Calculated properties

[r²SCAN+rVV10] SiMe3(OH) adsorbed on bare monoclinic HfO2(-111), coverage 0.76 per nm², intact (remark: at best metastable, as a reacted form is lower in r2SCAN+rVV10): shortest bond from adsorbate O to surface Hf = 2.25 Å, shortest H···O hydrogen-bond distance in O-H···O, adsorbate as donor = 1.76 Å, largest change in oxygen-hydrogen bond length on adsorption = 0.048 Å, largest change in silicon-oxygen bond length on adsorption = 0.030 Å, largest change in silicon-carbon bond length on adsorption = -0.014 Å